First-principles data

- C5H7Cl2NO2 (P21/c): r2SCAN+rVV10 energy spacing of the two uppermost valence bands 0.00 eV
- rhombohedral RbKAuI (R3m): r2SCAN+rVV10 energy spacing of the two uppermost valence bands 0.62 eV
- monoclinic IrSi<sub>3</sub>P<sub>3</sub> (P2<sub>1</sub>): r2SCAN meta-GGA energy spacing of the two uppermost valence bands 0.00 eV
- monoclinic Bi<sub>2</sub>ZnTiO<sub>6</sub> (Cm): r2SCAN+rVV10 energy spacing of the two uppermost valence bands 1.42 eV
- SrGa2Si2O8 (C2/c): r2SCAN meta-GGA energy spacing of the two uppermost valence bands 0.00 eV
- Sn2ClF3 (P213): r2SCAN meta-GGA energy spacing of the two uppermost valence bands 0.00 eV
- triclinic In<sub>2</sub>O(PO<sub>4</sub>) (P-1): r2SCAN meta-GGA energy spacing of the two uppermost valence bands 0.78 eV
- monoclinic C<sub>7</sub>H<sub>5</sub>Cl<sub>2</sub>O<sub>2</sub>Re (P2<sub>1</sub>/m): r2SCAN+rVV10 energy spacing of the two uppermost valence bands 0.00 eV
- tetragonal ZnBe<sub>3</sub>O<sub>4</sub> (I-42m): r2SCAN meta-GGA energy spacing of the two uppermost valence bands 0.00 eV
- tetragonal AgAuAl<sub>2</sub>Te<sub>4</sub> (I-4): r2SCAN+rVV10 energy spacing of the two uppermost valence bands 0.12 eV
- tetragonal Ca<sub>4</sub>Sb<sub>2</sub>Te (I-42d): r2SCAN+rVV10 energy spacing of the two uppermost valence bands 0.00 eV
- monoclinic C<sub>4</sub>H<sub>14</sub>Na<sub>2</sub>O<sub>9</sub>S<sub>4</sub> (Pc): r2SCAN+rVV10 energy spacing of the two uppermost valence bands 0.00 eV
- olivine-type NaTbGeO<sub>4</sub>: r2SCAN meta-GGA energy spacing of the two uppermost valence bands 0.00 eV
- trigonal AcAlSeO<sub>6</sub> (P312): r2SCAN meta-GGA energy spacing of the two uppermost valence bands 0.15 eV
- cubic LiTl<sub>3</sub>F<sub>6</sub> (Fm-3m): r2SCAN meta-GGA energy spacing of the two uppermost valence bands 0.00 eV
- tetragonal CaAgSF (P4/nmm): r2SCAN meta-GGA energy spacing of the two uppermost valence bands 0.00 eV